Computed values

* NaAg(NO3)2 in C2/c: DFT (r2SCAN) average atomic basin volume of sodium from Bader analysis 8.6 Å^3, average atomic basin volume of silver from Bader analysis 19.5 Å^3, average atomic basin volume of nitrogen from Bader analysis 5.9 Å^3, average atomic basin volume of oxygen from Bader analysis 14.5 Å^3
* Li2HgS2 in C2/m: DFT (r2SCAN) me* 0.49 m_e
* Sr3Ta2O7 in I4/mmm: DFT (r2SCAN) number of electrons in occupied 5d states per Ta atom 2.8, Ta 5d-band center vs. EF (occupied states) -5.94 eV, number of electrons in occupied 2p states per O atom 5.1, O 2p-band center vs. EF (occupied states) -6.54 eV
* La5CoBi2 in Pbam: r2SCAN+rVV10 number of electrons in occupied 6s states per Bi atom 1.6, Bi 6s-band center vs. EF (occupied states) -10.91 eV, number of electrons in occupied 6p states per Bi atom 3.6, Bi 6p-band center vs. EF (occupied states) -2.50 eV
* Li5SiP3 in Cc: DFT (r2SCAN) E(VB) − E(VB−1) 0.16 eV
* PaHTe2 in R3m: hybrid DFT (HSE06) computed energy band gap 1.50 eV
* Ti2I2BrCl in Pmn21: hybrid DFT (HSE06) computed min. direct gap 2.64 eV, computed band gap in the presence of spin-orbit coupling 2.56 eV
* Sr2Cu3P4 in Ibam: DFT (r2SCAN) hyperbolic bandwidth 0.00 eV, average interband contribution to Im(ε) in the 800–2500 nm range 3.7
* Hf2ZrGa4 in I4/mmm: DFT (r2SCAN) Fermi-level density of states 0.49 per eV per atom
* Ca4Nb2O9 in P21/c: DFT (r2SCAN) average atomic basin volume of calcium from Bader analysis 11.6 Å^3, average atomic basin volume of niobium from Bader analysis 9.0 Å^3, average atomic basin volume of oxygen from Bader analysis 14.1 Å^3
* LaPd2InGa2 in P-3m1: DFT (r2SCAN) maximum ρλ over the transport axes 18.6 ×10⁻¹⁶ Ω m²
* KCe2Br7 in Cmmm: r2SCAN+U nearest-neighbour bond length d(Ce–Br) 2.91 angstrom, nearest-neighbour bond length d(K–Br) 3.93 angstrom
* Sr2Pt3O8 in R-3m: DFT (r2SCAN) zz component of the Sr electric-field-gradient tensor in its principal axis system -10.2 ×10²¹ V/m², Sr quadrupolar asymmetry parameter ηQ 0.00, Sr quadrupolar coupling constant CQ (absolute value) 75.5 MHz, highest zero-field quadrupole resonance frequency of the Sr nuclei 12.6 MHz
* Tb4OsBr4 in C2/c: r2SCAN+rVV10 number of electrons in occupied 5d states per Tb atom 2.0, occupied Tb 5d band center relative to the valence band maximum -2.60 eV, number of electrons in occupied 5d states per Os atom 6.9, occupied Os 5d band center relative to the valence band maximum -2.37 eV, number of electrons in occupied 4p states per Br atom 5.4, occupied Br 4p band center relative to the valence band maximum -5.60 eV
* Hf5Te4 in I4/m: DFT (r2SCAN) 16 component of the elastic stiffness tensor in Voigt notation 6.4 GPa
* Sc5CoCu2 in Pbam: DFT (r2SCAN) spontaneous magnetization 0.007 T, spin polarization at the Fermi level 5 %